Computed values

Within PET-MAD-S 1.6 (machine-learned potential), orthorhombic FrGaP (#71) is found to have a bulk elastic modulus of 24 GPa.

Within PET-OMat-S (machine-learned potential), orthorhombic VCrFe10Pd4 (#65) (remark: doubtful: it relaxed to a cell whose proportions differ from the given one's by over 8%) is found to have a bulk elastic modulus of 136 GPa.

Cs2PdSe2 (Pbam) was studied in MACE-MPA-0 (machine-learned potential), where its bulk elastic modulus equals 26 GPa.

orthorhombic In3GaAsPSb2 (#38) was studied in r²SCAN, where its bulk elastic modulus equals 53 GPa.

monoclinic CsK3Sc2In2O8 (#12) was studied in SevenNet-l3i5 (machine-learned potential), where its bulk elastic modulus equals 84 GPa.

Within GGA-PBEsol, BaScSn (P4/nmm) is found to have a bulk elastic modulus of 36 GPa.

LuLi5 (C2/m) was studied in GGA-PBEsol, where its bulk elastic modulus equals 19 GPa.

tetragonal CrFeCo2 (#119) was studied in MEAM (force field), where its bulk elastic modulus equals 200 GPa.

Within HSE, orthorhombic Rb2PdCl3I (#38) is found to have a bulk elastic modulus of 10 GPa.

Within PET-OMat-S (machine-learned potential), trigonal Sc2Rh3Ga (#164) is found to have a bulk elastic modulus of 147 GPa.

tetragonal CoNiCuAl3 (#99) was studied in MACE-MPA-0 (machine-learned potential), where its bulk elastic modulus equals 162 GPa.

Within GGA-PBEsol, tetragonal MoIr2Rh4Ga (#123) is found to have a bulk elastic modulus of 295 GPa.

monoclinic CoPdNi3 (#8) was studied in PET-OMat-S (machine-learned potential), where its bulk elastic modulus equals 185 GPa.

Within GGA-PBEsol, cubic MnNiSn (#216) is found to have a bulk elastic modulus of 112 GPa.

Within r²SCAN, monoclinic Hf2WAlGa2 (#12) is found to have a bulk elastic modulus of 158 GPa.

Within PET-MAD-S 1.6 (machine-learned potential), orthorhombic MgY3Ir3Zn2 (#38) is found to have a bulk elastic modulus of 104 GPa.

tetragonal MgSc5Ni4 (#123) was studied in GGA-PBEsol, where its bulk elastic modulus equals 87 GPa.

AlSe (R-3m) was studied in HSE06+D3(BJ), where its bulk elastic modulus equals 36 GPa.

cubic Nb4Ru8LiIn3 (#221) was studied in PET-MAD-S 1.6 (machine-learned potential), where its bulk elastic modulus equals 199 GPa.

Within optPBE-vdW, LiNbO3-type ZnTiO3 is found to have a bulk elastic modulus of 167 GPa.

Ba2CaAl2P4 (C2/m) was studied in GGA-PBEsol, where its bulk elastic modulus equals 51 GPa.

Hf4TaNb3N4 (I4mm) was studied in MACE-MPA-0 (machine-learned potential), where its bulk elastic modulus equals 246 GPa.

rhombohedral VRuTe3 (#148) was studied in PET-OMat-S (machine-learned potential), where its bulk elastic modulus equals 62 GPa.

tetragonal Zr8NbMoGa6 (#121) was studied in r²SCAN, where its bulk elastic modulus equals 128 GPa.